Simulation summary

* In6Cu4IrCo (C2/m): PET-OMat-S (machine-learned potential) (remark: doubtful: the cell and its end members may not have kept one structure) enthalpy of mixing ΔH$_{mix}$ from the P$\bar{3}$m1 end members CoCu$_{2}$In$_{3}$ and IrCu$_{2}$In$_{3}$ 2.103 meV per atom